Computed values

compound; space group; case; method; remark; result
Cu vacancy on Al-terminated D513 Cu2Al3(0001); -; non-reconstructed surface; r²SCAN; "not checked against measurements; its lowest form is Al vacancy plus Al on Cu's site; a lower path may exist; another, rearranged cut of this plane is lower; this ideal face wouldn't be stable in equilibrium"; "Vineyard attempt frequency ν* 500 THz; absolute value of the transition-state imaginary frequency 2.6 THz"
amorphous Si3N4 with 4.3 NH2 and 4.3 NH per nm²; -; "reaction N-H* + Ru(EtCp)(dmpd) → N-Ru(dmpd)* + EtCpH (Ru(EtCp)(dmpd) = (2,4-dimethylpentadienyl)(ethylcyclopentadienyl)ruthenium) at a full inhibitor layer of acetylacetone (enol) (bound by Hacac + NH2* → C5H7O2* + NH3; 3.4 per nm²), 1.16 nm² cell, gas at 10 Pa"; transition-state theory on rev-vdW-DF2//r2SCAN+rVV10; "not checked against measurements; from a constrained structure, not a true saddle; its edge-sharing tetrahedra may be unusually reactive; one patch of a glass that a learned potential made; the slab has a lower form; with estimated vibrations"; decadic logarithm of the rate coefficient in s⁻¹ for reaction out of the adsorbed state at 250 °C -77.2
individual B atom on an uncovered TiN(100) substrate; -; -; rev-vdW-DF2; the same calculation in r2SCAN+rVV10 missed its lab check on barriers; lowest hopping diffusion barrier 1.116 eV
monoclinic HfO2; P21/c; Na on Hf's site, charge -2, spin 1/2, about C1 symmetry, nucleus: Hf with 7 O at 2.05 to 2.23 Å, 3.16 Å from the atom with the most spin; HSE; this charge is never the stable one; "spin density integrated over the atom's Voronoi cell -0.003 electrons; d-orbital spin population in the atom's PAW sphere -0.002 electrons"
Al_Sc at the Σ11 (113)[1-10] symmetric tilt boundary in L1_2-ordered Al3Sc; -; on an Sc site 1.5 Å from the boundary plane, one antisite atom per 1.11 nm²; r²SCAN; not checked against measurements; impurity segregation energy with respect to a substitutional lattice site in bulk Al3Sc (negative if bound) -1.01 eV
NbBr5 + SiF2 → Nb(SiBrF2)Br4 (insertion, gas phase); -; -; ωB97M-V//ωB97X-D3(BJ); this method missed its lab check on transition metals' reaction enthalpies; "reaction enthalpy ΔH_r (298 K) -131.4 kJ/mol; ΔG_rxn (100 °C, 1 bar) -66.8 kJ/mol; ΔG_rxn (200 °C, 1 bar) -48.8 kJ/mol; ΔG_rxn (300 °C, 1 bar) -30.9 kJ/mol; ΔG_rxn (400 °C, 1 bar) -13.0 kJ/mol"
reaction MoCp(NO)* → Mo(Cp)* + NO* on Mo(321); -; -; harmonic transition-state theory on optB88-vdW//rev-vdW-DF2; "the same calculation in rev-vdW-DF2 missed its lab check on barriers; a lower path, on which other bonds change too, may exist"; "log10(k_f/s⁻¹) at 200 °C 6.8; log10(k_f/s⁻¹) at 300 °C 8.1; log10(k_f/s⁻¹) at 400 °C 9.0; common logarithm of the rate constant of the back reaction in s⁻¹ per site, at 300 °C and unit coverages 8.9"
gas-phase ion-pair formation e⁻ + Al(OiPr)3 → Al(OiPr)2⁻ + OiPr⁺ (rearranged) + e⁻; -; -; r2SCAN-D4//ωB97X-D3(BJ); not checked against measurements; thermochemical threshold at 0 K 9.00 eV